Simulation summary

r²SCAN+rVV10 gives the reaction Si-Si + HF → Si-F + H-Si of one molecule with one Si-Si bond in silicon-rich amorphous SiN:H network in which H makes up 13% of the atoms (Si52N56H16 cell) (at one representative 2.33 Å bond, attacked Si coordinated to 3 N and 1 Si, leaving Si coordinated to 2 N and 2 Si at 102°, 111° and 134° to that bond) (remark: the glass is a bond-switching model) a zero-point energy correction to the pre-reaction complex energy (relative to the free gas and the empty glass) of 0.07 eV and a ZPE correction to the reaction energy (from the gas-phase molecule and pristine glass) of 0.08 eV. BEEF-vdW on rev-vdW-DF2 geometries gives an ordered monolayer of the silanetriol C11H26O4Si (O-H* + R-Si(OH)3 → O-Si(OH)2R* + H2O, R = 11-hydroxyundecyl) on α-quartz SiO2(0001) slab with a geminal hydroxyl coverage of 9.7 OH/nm² (areal density 3.25 nm⁻², 2-molecule supercell) (remark: this kind of calculation missed its lab check; such changes were mostly too negative; the silanes aren't cross-linked; includes a rearrangement of the surface) a work function change upon coating (vacuum level shift, no band bending) of -0.45 eV.